PBE+U run on Ba2SrV2O6 in I4/mmm finished: heat of formation = -2.83 eV atom⁻¹